DFT results

| Crystal | Symmetry | Functional | Result | experiment |
|---|---|---|---|---|
| ordered W1.5Mo1.5Te4 | R3 | r²SCAN | net magnetization 0.00 μ_B/atom | - |
| Zr3Nb2Ga3B (11-20) surface | P6_3/mcm | r²SCAN | surface energy σ 1.95 J/m^2 | - |
| CaScAl3O7 | P-1 | HSE | theoretical electronic band gap 6.27 eV | - |
| Cr4C3N | R3m | r²SCAN | largest site-resolved magnetic moment 1.75 Bohr magnetons; saturation magnetisation μ_0M_s 0.00 T; spin polarization ratio at the Fermi energy (absolute value) 0.00 %; energy change from FM to the most stable non-FM ordering -171 meV per magnetic atom | - |
| Pt3Sc2Te3 | Imm2 | r²SCAN | mass density 9.23 g/cm^3; decomposition energy (negative if stable) 77 meV per atom; cohesive energy Ec 5.00 eV/atom; N(EF) 0.00 per eV per atom | - |
| PrRuGe | P4/nmm | r²SCAN | volume per atom 21.6 Å³/atom | - |
| Sn12Ge3IrO31F | Fmm2 | HSE | enthalpy of formation -1.60 eV/atom | - |
| Fe3Co | P4/mmm | r²SCAN | largest site-resolved magnetic moment 2.90 Bohr magnetons; saturation magnetisation μ_0M_s 2.50 T; spin polarization ratio at the Fermi energy (absolute value) 22 %; energy change from FM to the most stable non-FM ordering 324.3 meV per magnetic atom | Fe3Co (phase not stated): saturation magnetisation = 2.504 T (298 K) |